Compound & Space group & System & Theory & Remark & Energy relative to the P$\bar{4}$3m ordering [meV/atom] \\
\hline
Cu$_{3}$SbS$_{4}$ & P$\bar{4}$3m & P$\bar{4}$2m ordering & BLYP & doubtful: it includes the strain energy of another functional's geometry & -0.667 \\